MACE-MPA-0 (machine-learned potential) run on TiVAl [I4mm] finished: bulk elastic modulus = 108 GPa
GGA-PBEsol run on Mg2PtO4 [Cmmm] finished: bulk elastic modulus = 116 GPa